Simulation summary

[r2SCAN+rVV10] Ga2Mg3Se6 in No. 1: formation energy = -1.1 eV/atom
[r2SCAN] CuGeAsS in No. 25: formation energy = -0.2 eV/atom
[r2SCAN] ZnLa16Si11 in No. 81, NM calculation: formation energy = -0.7 eV/atom
[optB86b-vdW] BTe in No. 194: formation energy = 0.2 eV/atom
[r2SCANh] BiCu16In8Al7Se16S16 in P1: formation energy = -0.7 eV/atom
[r2SCAN] AgMgDy in No. 189: formation energy = -0.3 eV/atom
[r2SCAN] KGdC2O6 in No. 26: formation energy = -2.3 eV/atom
[HSE06] In2ZnAg2S5 in No. 5: formation energy = -0.6 eV/atom
[r2SCAN+D4] NbSeS in No. 62: formation energy = -1.1 eV/atom
[r2SCAN+D4] silicon(IV) selenide (SiSe2) in No. 14: formation energy = -0.5 eV/atom [experiment: SiSe2 (phase not stated): formation enthalpy = -177.6 kJ/mol (single crystal, 298.15 K, fluorine combustion calorimetry)]
[PBEsol] Zr4GaN3 in No. 194: formation energy = -1.6 eV/atom
[r2SCAN] W5CaB18 in No. 156: formation energy = -0.2 eV/atom